DFT results

Formula & Space group & Method & Remark & Formation energy [eV/atom] \\
\hline
Hf$_{2}$Nb$_{3}$C$_{2}$N$_{3}$ & No. 12 & optB88-vdW & doubtful: it includes the strain energy of another functional's geometry & -1.29 \\
Y$_{3}$Sc$_{2}$SiTe$_{5}$ & No. 12 & MACE-MPA-0 (machine-learned potential) & - & -1.26 \\
TiWCo$_{4}$Ru$_{2}$Al$_{4}$ & No. 25 & BEEF-vdW & doubtful: it includes the strain energy of another functional's geometry & -0.49 \\
ordered Ta$_{0.75}$Nb$_{0.25}$Ru & No. 139 & MACE-MPA-0 (machine-learned potential) & - & -0.28 \\
intermetallic InAuCuBi & No. 156 & hybrid DFT (HSE06) & doubtful: it includes the strain energy of another functional's geometry & -0.08 \\
intermetallic Fe$_{5}$Pt$_{5}$Pd$_{2}$ & No. 12 & DFT-PBEsol & - & -0.11 \\
Ti$_{3}$Sn$_{2}$N$_{5}$ (titanium tin nitride) & No. 12 & hybrid DFT (HSE06) & doubtful: it includes the strain energy of another functional's geometry & -0.60 \\
intermetallic Sc$_{3}$RuPt$_{2}$ & No. 164 & DFT-PBEsol & - & -1.01 \\
BiIn3Te6 & P21/m & DFT (r2SCAN) & doubtful: it includes the strain energy of another functional's geometry & -0.32 \\
V2NiRu7Si6 & Fmm2 & DFT-PBEsol & - & -0.60 \\
intermetallic HfCu$_{2}$In & No. 225 & PET-OMAD-S (machine-learned potential) & - & -0.20 \\
ordered YAgTe$_{1.5}$Se$_{0.5}$ & No. 164 & DFT-PBEsol & - & -0.96 \\
intermetallic Mg$_{3}$Y$_{2}$ & No. 123 & hybrid DFT (HSE06) & doubtful: it includes the strain energy of another functional's geometry & -0.11 \\
intermetallic La$_{2}$Cu$_{3}$Pd$_{3}$Ni$_{4}$ & No. 65 & SCAN+rVV10 & doubtful: it includes the strain energy of another functional's geometry & -0.34 \\
In4AlAs5 & I-4 & r2SCAN+rVV10 & - & -0.41 \\
intermetallic Mg$_{3}$PdGa$_{2}$Al$_{3}$ & No. 189 & PET-OMat-S (machine-learned potential) & - & -0.30 \\